Computed values

crystal, symmetry, case, functional, surface energy [J/m2]
SrZnO2, Pna21, "(100) surface, 9.4 Å film", PBEsol, 0.71